isolated Co adatom on two pseudomorphic Cu layers grown on Co(0001)
functional: RPBE
remark: not checked against measurements; the added element's arrangement is assumed
lowest-barrier direction's hop activation energy: 0.015 eV

single Ir atom adsorbed on Mo(110) precovered with a (2×1) half monolayer of O in threefold hollows
functional: RPBE
remark: the same calculation in r2SCAN+rVV10 missed its lab check on barriers; the adatom is metastable, as it's lower once it enters or rearranges the surface
lowest-barrier direction's hop activation energy: 0.959 eV
hopping diffusion barrier along the second easiest direction: 1.541 eV

a single Ru adatom on one layer of pseudomorphic Ir on Cu(111)
functional: RPBE
remark: not checked against measurements; functionals disagree on its spin; the added element's arrangement is assumed
lowest-barrier direction's hop activation energy: 0.339 eV

single Ru adatom on the W_0.75Ag_0.25 top layer of W(110)
functional: r2SCAN+rVV10
remark: not checked against measurements; the added element's arrangement is assumed
lowest-barrier direction's hop activation energy: 2.115 eV
activation barrier for atomic exchange between the adatom and the surface layer: 1.557 eV

single W adatom on the Ru_0.75Co_0.25 top layer of Ru(0001)
functional: r2SCAN+rVV10
remark: not checked against measurements; the added element's arrangement is assumed
lowest-barrier direction's hop activation energy: 0.809 eV

single Ag self-adatom on Ag(111) under 1.5% biaxial compression
functional: PBEsol
remark: not checked against measurements
lowest-barrier direction's hop activation energy: 0.060 eV

single Pt atom adsorbed on clean TiN(100)
functional: r2SCAN+rVV10
remark: this method missed its lab check on barriers; the program warned about an electronic state
lowest-barrier direction's hop activation energy: 0.103 eV

adsorbed Si monomer on ML 1T-HfS2
functional: r2SCAN+rVV10
remark: this method missed its lab check on barriers; may depend on the cell and k-mesh
lowest-barrier direction's hop activation energy: 0.514 eV